With r2SCAN+rVV10, we obtain for atomic F adsorbed on hydroxylated α-Al2O3(0001), with 5.1 terminal OH and 5.1 bridging OH per nm² (adsorbate surface density 0.73 × 10¹⁸ m⁻²) (remark: the gap nearly closes, so it's sensitive to the cell and method; a bond of the surface opens) a shortest F(adsorbate)-Al(surface) bond length of 1.71 Å.